Computed values

CdTe (cadmium telluride) (P3m1) by DFT-LDA → computed largest spacing between adjacent energy levels near the Fermi level 0.701 eV, computed energy separation between the highest filled and lowest empty states 0.701 eV [measured: CdTe (zinc blende, F-43m): band gap 1.5 eV]
Nb₂CN (P-6m2), chlorine at the carbon position (Cl(C)), 1/12 substitution by r2SCAN meta-GGA → energy of substitution 0.35 eV
ordered Mg₀.₅Hg₀.₅Te(11-20) surface (R3m), slab thickness = 4.6 Å by DFT-LDA → ionization potential (IP) 5.70 eV
Janus SnSSe by r2SCAN+D3(BJ)-ATM → atomic volume 24.9 A^3/atom
MgHg₃Zn₂O₆ (P3m1), gallium at the zinc position (Ga(Zn)) (site 2 of 2), 1/6 substitution by r2SCAN+rVV10 → computed energy separation between the highest filled and lowest empty states 0.000 eV
CsC₈ (cesium graphite) (P6/mmm), (10-10) face, slab thickness = 4.3 Å by DFT-LDA → work function 4.27 eV
InS (indium monosulfide) (P6₃/mmc) by rev-vdW-DF2 → orientationally averaged effective hole mass (harmonic average) 0.231 m0
Pd₂Ni₂GeSi₃ (Pm), neutral silicon-site vacancy (V(Si)) (site 3 of 3), supercell of 32 atoms by GGA-PBE → average outward movement of the atoms coordinating the defect site 0.015 Å, max. displacement of host atoms 0.213 Å
cubic Laves phase HfW₂ by GGA-PBEsol → density of states N(E) averaged over approximately E_F ± 0.4 eV 0.447 states/eV per atom
B20-type rhodium germanide(001) surface, slab thickness = 7.3 Å by GGA-PBE → work function 4.51 eV
TaMoS₃Se (P3m1) by rev-vdW-DF2 → density of states N(E) averaged over approximately E_F ± 0.4 eV 0.387 states/eV per atom
InAlCO (P3m1) by MACE-MPA-0 (machine-learned potential) → E_form -0.64 eV per atom